Calculated properties

Q: What does DD-RSH-CAM give for the Ir(Si) defect in 3C-silicon carbide (remark: spin-orbit coupling matters here, and is left out; less sure for a partly filled d or f shell; a charge may not be stable)?
A: The acceptor ionization energy (0/1-) is 2.39 eV and the (0/1-) charge transition level below the CBM is 0.05 eV.

Q: What does DD-r²SCAN + one-dimensional multiphonon theory with HSE06 coupling give for the Cr(Hf) defect in monoclinic hafnium oxide [P21/c] (total spin moment of 1 μB in the +1 charge state and 2 μB in the 0 charge state) (remark: the host also self-traps holes; from an extrapolated curve; such values missed their lab check badly, and real capture can be far faster)?
A: The hole-capture cross section of the 0 charge state at 300 K, direct multiphonon process is 1.2e-15 cm².

Task: estimate the transition-state theory with Eckart tunneling on CCSD(T)//ωB97X-D3(BJ) result for the gas-phase ligand exchange TaF5 + SiH2I2 → TaF4I + SiH2FI (remark: not checked against measurements; its basis overbinds saddles with such heavy atoms, so the barrier is probably too low).
Answer: log₁₀[k∞(100 °C)/(cm³ molec⁻¹ s⁻¹)] -21.0, log₁₀[k∞(200 °C)/(cm³ molec⁻¹ s⁻¹)] -19.7, log₁₀[k∞(300 °C)/(cm³ molec⁻¹ s⁻¹)] -18.8 and log₁₀[k∞(400 °C)/(cm³ molec⁻¹ s⁻¹)] -18.2

Q: What does PBE0-D3(BJ) give for gaseous Fe(mmp)2 (mmp: 1-methoxy-2-methyl-2-propoxo)?
A: The μ is 0.01 D, the highest occupied molecular orbital eigenvalue, ε_HOMO is -5.43 eV, the computed energy difference between the LUMO and the HOMO is 5.06 eV, the E_ZPE is 834.0 kJ/mol, the molar entropy under standard conditions of pressure, 298 K is 603 J/(mol K) and the harmonic ν̃ of the most intense IR band is 1007 1/cm.